Task: estimate the r²SCAN result for Ba$_{2}$Cr$_{3}$CoAs$_{4}$ (C2/m).
Answer: mass per unit volume 5.81 g cm⁻³, E$_{hull}$ (compound itself excluded from the hull) 0 meV/atom, cohesive energy 3.78 eV atom⁻¹ and density of states at the Fermi energy 0.34 per eV per atom

Q: What does r²SCAN give for Na5Mn6Sb4As2 (Cm)?
A: The largest site-resolved magnetic moment is 4.08 μB, the μ_0M_s is 0.00 T, the magnitude of the spin polarization at the Fermi level is 0.0 % and the energetic preference for ferromagnetism over the lowest-lying alternative ordering is -278 meV per magnetic atom.